Calculated properties

compound, symmetry, system, functional, remark, result, experiment
ordered In0.8Ga0.2P, No. 160, "(11-20) face, 4.1 Å thick film", r2SCAN meta-GGA, -, computed band gap 2.1 eV, "bulk In0.8Ga0.2P (alloy, F-43m): band gap = 1.54 eV (single crystal, 300 K, direct, absorption)"
CsCl-type rhodium aluminide, -, "(110) face, 12.7 Å thick film", WC, doubtful: it includes the strain energy of another functional's geometry, surface energy 2.0 J/m2, -
GeSi2N4, No. 11, "(010) face, 6.0 Å thick film", DFT-LDA, -, electron affinity 4.8 eV, -
ordered Si0.5Ge0.5, No. 8, "cobalt at the silicon position (Co_{Si}) (site 4 of 6), doped with 16.7% cobalt", r2SCAN meta-GGA, "doubtful: the moment doesn't fit the electron count, so bands are partly filled on this k-mesh", net spin moment of the cell 0.662 μB; largest spin moment on one atom 0.868 μB, -
hafnium(IV) oxide, No. 137, "(100) face, 3.6 Å thick film", SevenNet-0 (machine-learned potential), -, surface energy 0.9 J/m2, -
Ga15Ge2As10Sb3, No. 8, small pair separation, PET-MAD-S 1.6+D3(BJ) (machine-learned potential), -, interaction energy of the pair (negative for attraction) 0.286 eV, -
Cs2PbCdBrCl5, Pmmm, -, SevenNet-0 (machine-learned potential), -, volume 35 Å³/atom, -
TiW7, No. 10, "vanadium at the titanium position, substituted fraction x = 1/4", r2SCAN meta-GGA, -, substitution energy 0.0 eV, -
alpha-platinic oxide, No. 164, -, rev-vdW-DF2, -, volume 12 Å³/atom, -
ordered Hf0.5Zr0.5O2, No. 11, "(010) face, 5.4 Å thick film", HSE06@PBE, -, computed smallest direct gap 5.000 eV, -
TaNbC2, R-3m, "neutral Ta vacancy, 28-atom cell, from the pure elements", PW91, doubtful: it includes the strain energy of another functional's geometry, defect formation energy 3.9 eV, -
Nb2SeS3Br4, No. 8, "2D sheet, thickness of 2 layers", PBE+D3(BJ), -, cleavage energy 0.3 J/m2, -
TaMoCN, No. 187, "(11-20) face, 9.0 Å thick film", DFT (PBEsol), -, surface energy 1.4 J/m2, -
Sn4As3, R-3m, -, r2SCAN meta-GGA, doubtful, density of states within about 0.2 eV of the Fermi level 0.323 states/eV per atom, -
BiSbSeTe2, No. 160, -, PET-MAD-S 1.6+D3(BJ) (machine-learned potential), -, energy of formation -0.3 eV/atom, -
antifluorite diiridium phosphide, -, "(111) face, 12.9 Å thick film", DFT (PBE), -, surface energy 1.9 J/m2, -
ordered LiCl0.75Br0.25, No. 166, "(11-20) face, 5.6 Å thick film", DFT (PBE), -, surface energy 0.3 J/m2, -
NbWS4, No. 51, "neutral tungsten antisite on the niobium site (W_{Nb}), pure-element reservoirs, 24-atom supercell", rev-vdW-DF2, doubtful: it includes the strain energy of another functional's geometry, defect formation energy 0.5 eV, -
HfMoN2O2, C2/m, -, r2SCAN meta-GGA, -, lattice constant a 12.95 Å; lattice constant b 3.915 Å; lattice constant c 6.835 Å; density 6.703 g/cm³; mean distance to the nearest neighbour 1.910 Å; β of the conventional cell 107.0 °, -
TaRuO4, No. 47, -, r2SCAN meta-GGA, -, density 8.512 g/cm³; mean distance to the nearest neighbour 1.979 Å; lattice constant a 3.110 Å; lattice constant b 6.567 Å; lattice constant c 6.610 Å; mean distance from Ru to its 6 nearest neighbours 2.037 Å, -
Ti2NbCo8Al, No. 25, "platinum at the cobalt position (Pt_{Co}) (site 2 of 4), substituted fraction x = 1/16", DFT (PBE), -, density of states within about 0.4 eV of the Fermi level 1.260 states/eV per atom; spin polarisation near the Fermi level -8.47 %; net spin moment of the cell 2.795 μB; largest spin moment on one atom 0.274 μB, -
D019 Ti3Ga, -, "neutral gallium monovacancy (V_{Ga}), 24 atoms/cell", DFT (PBEsol), "doubtful: the moment doesn't fit the electron count, so bands are partly filled on this k-mesh", computed gap between filled and empty levels 0.000 eV, -
Ca3Cu2O4Cl2, No. 139, "neutral oxygen monovacancy (V_{O}), pure-element reservoirs, 44-atom supercell", r2SCAN meta-GGA, -, defect formation energy 3.0 eV, -
ZnZr2NiIn, No. 65, -, WC, doubtful: it includes the strain energy of another functional's geometry, energy of formation -0.5 eV/atom, -